formula & symmetry & case & method & shortest distance from Mo to the nearest Mo [Å] & shortest distance from Mo to the nearest Si [Å] & shortest distance from Si to the nearest Si [Å] \\
\hline
MoSi2 & I4/mmm & randomly placed Mo vacancies, 5.8 per 100 lattice sites, or 17% of the Mo sites & DFT-PBEsol & 3.10 & 2.48 & 2.33 \\